Computed values

Task: estimate the r²SCAN result for Ni8Rh6Pt (P-1).
Answer: absolute local spin moment on Ni including SOC 0.98 Bohr magnetons, absolute local spin moment on Rh including SOC 0.87 Bohr magnetons, absolute local spin moment on Pt including SOC 0.38 Bohr magnetons and total spin magnetic moment with spin-orbit coupling 12.72 μB per formula unit

Q: What does r2SCAN+rVV10 shifted to the HSE06 gap give for monoclinic C₃₂H₂₄N₂O₈Rh₂ (C2/m, no. 12)?
A: The n at 589 nm along the indicatrix axis 17° from the crystallographic c axis is 1.69, the n (λ = 589 nm, E at 53° to a) is 1.77 and the n (E ∥ b, λ = 589 nm) is 2.11.

Task: estimate the r²SCAN result for tetragonal SmZn₁₂ (I4/mmm, no. 139).
Answer: optical reflectivity R at 450 nm 71 %, optical reflectivity R at 550 nm 66 %, optical reflectivity R at 633 nm 60 % and optical reflectivity R at 650 nm 60 %

Q: What does r2SCAN+rVV10 give for orthorhombic MgZnSe₂ (Pnma, no. 62)?
A: The absolute value of the nuclear quadrupole coupling constant of zinc is 6.68 MHz and the frequency of the uppermost Zn NQR line is 1.81 MHz.

Q: What does r²SCAN give for tetragonal Y₅RhS₄ (I4/mmm, no. 139)?
A: The NN Y–Rh separation is 2.76 Å and the NN Y–S separation is 2.78 Å.

Q: What does HSE give for orthorhombic LaFe₁₂O₁₉ (lanthanum hexaferrite) (Cmcm, no. 63)?
A: The calculated VBM–CBM gap is 0.48 eV.

Q: What does r²SCAN give for orthorhombic La₂Rh₆GeB (Pmmn, no. 59)?
A: The NN Rh–B separation is 2.05 Å, the NN Rh–Ge separation is 2.35 Å and the NN La–Rh separation is 2.86 Å.

Task: estimate the r²SCAN result for trigonal Ba₃SrRh₂O₉ (P3̄m1, no. 164).
Answer: ωp 1.60 eV, √⟨v_F²⟩ 2.57 ×10⁵ m/s, λ × ρ0 50.1 ×10⁻¹⁶ Ω m², min. plasma freq. 0.83 eV, Drude plasma energy (maximum over directions) 1.87 eV and electrical resistivity times electron mean free path (ρ·λ) for transport along the best axis 37.0 ×10⁻¹⁶ Ω m²

Q: What does HSE give for cubic CdSnBi₂ (Fm3̄m, no. 225)?
A: The calculated VBM–CBM gap is 0.00 eV.

Q: What does r2SCAN shifted to the HSE06 gap give for CaZn3O4 (Cm)?
A: The n (λ = 589 nm, E at 12° to a) is 1.95, the n at 589 nm along the indicatrix axis 40° from the crystallographic c axis is 1.97 and the n (E ∥ b, λ = 589 nm) is 1.98.

Task: estimate the r²SCAN result for orthorhombic Sr₂GaSi₃ (Fmmm, no. 69).
Answer: width of the hyperbolic region 0.00 eV and ⟨ε2^inter⟩ (800–2500 nm) 23

Q: What does r²SCAN give for orthorhombic BaRu₂Xe₅F₂₂ (Fmmm, no. 69)?
A: The mean net atomic charge of Ba from Bader analysis is 1.82 e, the mean net atomic charge of Ru from Bader analysis is 2.54 e, the mean net atomic charge of Xe from Bader analysis is 1.26 e and the mean net atomic charge of F from Bader analysis is -0.60 e.

Task: estimate the r2SCAN+rVV10 result for triclinic C₁₂H₈N₂O₉P₂VZn₂ (P1̄, no. 2).
Answer: NN H–C separation 1.08 Å, NN N–C separation 1.32 Å, C–C nearest-neighbor distance 1.36 Å, NN P–O separation 1.51 Å, NN V–O separation 1.59 Å and NN Zn–O separation 1.89 Å

Q: What does r2SCAN+rVV10 give for Cs3Sc3PaSe8 (R-3m)?
A: The electron DOS mass mde is 0.66 m₀, the effective conduction band density of states (300 K) is 1.3e+19 per cm³, the gap to the next-higher conduction band in the same spin channel is 0.15 eV, the valence band DOS mass is 15 m₀, the effective density of states in the valence band at 300 K is 1.4e+21 per cm³ and the energy offset ΔE to the next same-spin valence band is 1.56 eV.

Task: estimate the r²SCAN result for rhombohedral Sr₆Bi₂Ga₁₂O₂₇ (R3, no. 146).
Answer: Ga 4p electron count per atom (filled states) 0.8, occupied Ga 4p band centre relative to the VBM -3.27 eV, O 2p electron count per atom (filled states) 5.0 and occupied O 2p band centre relative to the VBM -2.10 eV

Task: estimate the r²SCAN result for cubic Cu₁₃CrSi₃S₁₆ (P4̄3n, no. 218).
Answer: NN Si–S separation 2.15 Å, NN Cr–S separation 2.18 Å and NN Cu–S separation 2.27 Å